First-principles data

Task: estimate the LAK on r²SCAN geometries result for a Zn atom (bonded to 5 O at 1.95 to 2.30 Å) in reduced-density amorphous InGaZnO4 (ρ = 5.53 g cm⁻³) (defect-free quenched configuration #7) (remark: such values missed their lab check; a learned potential made the glass).
Answer: ⁶⁷Zn quadrupolar coupling constant C_Q 25.3 MHz